Simulation summary

The recoil ejection of H2S from the surface of H-modified monolayer MoS2 (8.6 H/nm²) (one run with H2S recoiling as a unit at an initial 0.1942 eV along the outward normal, bound to the surface by 1 S–Mo bond, its S starting 0.66 Å below the uppermost atom, 1.40 nm² supercell at 0 K) was studied in r2SCAN molecular dynamics, where its magnetic moment within the H2S's atomic spheres (at 57.99 fs) equals 0.00 μB, its magnetic moment within the H2S's atomic spheres (at 130.59 fs) equals 0.00 μB, its magnetic moment within the H2S's atomic spheres (at 185.59 fs) equals 0.00 μB, its magnetic moment within the H2S's atomic spheres (at 225.19 fs) equals 0.00 μB, its magnetic moment within the H2S's atomic spheres (at 260.39 fs) equals 0.00 μB and its magnetic moment within the H2S's atomic spheres (at 297.79 fs) equals 0.00 μB.